r2SCAN+rVV10 predicts that orthorhombic ordered BaSe0.75S0.25 [Cmmm, #65] has an electron mass (along c) of 0.42 m_e, an electron mass (along a) of 0.43 m_e and an electron mass (along b) of 0.43 m_e.

r2SCAN+rVV10 predicts that SnSiSe3 [P21/c] has an electron mass (along b) of 0.51 m_e, an electron mass (along c) of 0.73 m_e and an electron mass (normal to the bc plane) of 3.5 m_e.

r2SCAN+rVV10 predicts that rhombohedral RbCu2SbBr6 [R-3, #148] has an electron mass (in the ab plane) of 0.53 m_e and an electron mass (along c) of 4.8 m_e.

r2SCAN+rVV10 gives triclinic C8H18Cl2N6O4Pt [P-1, #2] an electron mass (at 8° from [1−10]) of 20 m_e, an electron mass (at 6° from [11−1]) of 37 m_e and an electron mass (at 13° from [101]) of 46 m_e.

r2SCAN+rVV10 gives ZnAu2F8 [C2/m] an electron mass (along b) of 0.63 m_e, an electron mass (along a) of 1.3 m_e and an electron mass (normal to the ab plane) of 48 m_e.

r2SCAN+U+rVV10 predicts that monoclinic In2VCl2F2 [C2/m, #12] has an electron mass (along b) of 0.26 m_e, an electron mass (at 4° from [10−1]) of 1.8 m_e and an electron mass (at 24° from [101]) of 6.1 m_e.

r2SCAN+rVV10 predicts that monoclinic C7H6BNO3 [P2_1/c, #14] has an electron mass (at 21° from the normal to the bc plane) of 2.2 m_e, an electron mass (along b) of 6.3 m_e and an electron mass (at 7° from [10−1]) of 34 m_e.

r2SCAN+rVV10 predicts that triclinic Ag2PbRuCl8 [P-1, #2] has an electron mass (at 2° from c) of 2.1 m_e, an electron mass (at 15° from [1−10]) of 4.9 m_e and an electron mass (at 15° from [110]) of 17 m_e.

r²SCAN gives Pb2As2O5 [P21/c] an electron mass (at 14° from c) of 1.1 m_e, an electron mass (along b) of 1.4 m_e and an electron mass (at 14° from the normal to the bc plane) of 2.8 m_e.

r²SCAN gives Pa2O5 [C2/c] an electron mass (along b) of 2.0 m_e and an electron mass (along c) of 2.0 m_e.

r2SCAN+rVV10 gives orthorhombic RbKSe3 [Cmc2_1, #36] an electron mass (along a) of 0.27 m_e, an electron mass (along c) of 0.54 m_e and an electron mass (along b) of 5.7 m_e.

r2SCAN+U predicts that Ba3CaU2O9 [P-3m1] has an electron mass (in the ab plane) of 2.8 m_e and an electron mass (along c) of 32 m_e.